Q: What does r²SCAN give for TaIr2 (C2/m, No. 12)?
A: The avg. Bader charge (Ta) is 1.66 e and the avg. Bader charge (Ir) is -0.83 e.

Task: estimate the r²SCAN result for Y2RhSi3 (Fmmm).
Answer: avg. Bader charge (Y) 1.75 e, avg. Bader charge (Rh) -1.59 e and avg. Bader charge (Si) -0.64 e

Task: estimate the r2SCAN+rVV10 result for Ba2Au3InSb4 (P-4m2, No. 115).
Answer: avg. Bader charge (Ba) 1.35 e, avg. Bader charge (Au) -0.76 e, avg. Bader charge (In) 0.24 e and avg. Bader charge (Sb) -0.17 e

Task: estimate the r²SCAN result for Co4Ir (I4/m, No. 87).
Answer: avg. Bader charge (Co) 0.21 e and avg. Bader charge (Ir) -0.85 e

Task: estimate the r2SCAN+rVV10 result for C18H10N2O (P-1).
Answer: avg. Bader charge (C) 0.16 e, avg. Bader charge (H) 0.08 e, avg. Bader charge (O) -1.18 e and avg. Bader charge (N) -1.28 e

Task: estimate the r2SCAN+U result for CsNaPuF6 (P-31c, No. 163).
Answer: avg. Bader charge (Cs) 0.95 e, avg. Bader charge (Na) 0.91 e, avg. Bader charge (Pu) 2.72 e and avg. Bader charge (F) -0.76 e

Q: What does r²SCAN give for Sc2Cr4Ga3C3 (C2/c, No. 15)?
A: The avg. Bader charge (Sc) is 1.62 e, the avg. Bader charge (Cr) is 0.96 e, the avg. Bader charge (Ga) is -0.68 e and the avg. Bader charge (C) is -1.67 e.

Task: estimate the r2SCAN+rVV10 result for Cu2C3N3H5I2 (P-1, No. 2).
Answer: avg. Bader charge (Cu) 0.45 e, avg. Bader charge (C) 0.41 e, avg. Bader charge (N) -0.58 e, avg. Bader charge (H) 0.11 e and avg. Bader charge (I) -0.45 e

Task: estimate the r2SCAN+rVV10 result for ZnBeTe2 (Pmn2_1, No. 31).
Answer: avg. Bader charge (Zn) 0.58 e, avg. Bader charge (Be) 1.55 e and avg. Bader charge (Te) -1.06 e

Q: What does r2SCAN+rVV10 give for Pd2SeBr2 (I4_1/amd, No. 141)?
A: The avg. Bader charge (Pd) is 0.36 e, the avg. Bader charge (Se) is -0.16 e and the avg. Bader charge (Br) is -0.27 e.

Q: What does r²SCAN give for NdCo9Si4 (I4/mcm, No. 140)?
A: The avg. Bader charge (Nd) is 1.65 e, the avg. Bader charge (Co) is -0.24 e and the avg. Bader charge (Si) is 0.12 e.

Task: estimate the r²SCAN result for CaPd4Ag8 (I4/mmm, No. 139).
Answer: avg. Bader charge (Ca) 1.49 e, avg. Bader charge (Pd) -0.32 e and avg. Bader charge (Ag) -0.02 e

Task: estimate the r²SCAN result for Cs2NaAu2 (C2/c, No. 15).
Answer: avg. Bader charge (Cs) 0.66 e, avg. Bader charge (Na) 0.73 e and avg. Bader charge (Au) -1.02 e

Q: What does r²SCAN give for Y2Ru2Zn (C2/c, No. 15)?
A: The avg. Bader charge (Y) is 1.57 e, the avg. Bader charge (Ru) is -1.40 e and the avg. Bader charge (Zn) is -0.33 e.

Q: What does r²SCAN give for Sc4Pd7Si2 (Pbam, No. 55)?
A: The avg. Bader charge (Sc) is 1.63 e, the avg. Bader charge (Pd) is -0.98 e and the avg. Bader charge (Si) is 0.17 e.

Task: estimate the r²SCAN result for YSc4Al2 (R-3m, No. 166).
Answer: avg. Bader charge (Y) 1.29 e, avg. Bader charge (Sc) 0.78 e and avg. Bader charge (Al) -2.21 e